* As₈GeMg₄Sn₃ in #1, ε_[001] = +2%, uniaxial: DFT (r2SCAN) volume per atom 27.1 Å3/atom
* HfO₆PbSn₂ in #99: DFT (r2SCAN) electron band mass 0.35 m₀
* AsPTa in #13, [010] axis strained by +1.6%, remaining dimensions unchanged: DFT (r2SCAN) mean NN distance 2.525 Å, shortest center-to-vertex distance in the P coordination polyhedron 2.250 Å, longest P–neighbour distance in the first coordination sphere 3.002 Å
* stannite-type CuInMn₂Se₄: PBEsol+U magnetic moment 0.00 μB/atom
* Cl₆CsI in #148, (0001)-plane biaxial strain: -1.5%: DFT (PBEsol) volume per atom 29.3 Å3/atom
* CuFeHf₂ in #123: PBEsol+SOC N(E) within ~0.2 eV of EF 0.809 states/eV per atom
* He in Fm-3m: HSE06+D3 (remark: doubtful: two programs disagree under rVV10) electron band mass 1.12 m₀
* GaSbSe₂Te in #156: r2SCAN+D3(BJ) crystallographic density Dx 6.119 g/cm³, mean NN distance 2.749 Å, a-axis length 3.926 Å, lattice parameter c 9.695 Å, ⟨dNN⟩ (Ga site, 6-fold coordination) 2.680 Å
* Mg2Zn3Se3Te2 in Cm: PET-OMAD-S+D3(BJ) (machine-learned potential) GH 18.61 GPa, E_Hill 50.03 GPa, polycrystalline Poisson's ratio ν (Hill average) 0.344, longitudinal acoustic velocity (polycrystalline average) 4.023 km s⁻¹, transverse wave speed cT in a polycrystalline solid 1.960 km s⁻¹, Debye temperature ΘD from the average sound velocity 223.4 K
* FeZnPb2O6 in R3, -1.5% uniaxial strain along [0001]: SOGGA magnetic moment 0.41 μB/atom
* selenium hexafluoride in #229, at p = 6 GPa: DFT (LDA) elastic constant C11 201.7 GPa, elastic constant C12 17.43 GPa, elastic constant C44 -10.61 GPa
* Cu₄Hf₂STe₅ in #8: DFT (PBEsol) formation energy from the elements -0.54 eV/atom
* Al₈As₃PSb₄ in #5, ε_[010] = -1.5%, uniaxial: HSE06@PBE calculated min. direct gap 1.675 eV
* PdPt₂SbTe in #11: rMS-RPBEl (remark: doubtful: the cells may differ in a second way, such as a distortion that only some of them made, so their differences needn't come from the stated change) N(E) within ~0.2 eV of EF 0.413 states/eV per atom
* MgZr3O in Cmcm: TM calculated Eg 0.00 eV
* Pt₂SmZn₂ in #123: MACE-MPA-0 (machine-learned potential) volume per atom 19.0 Å3/atom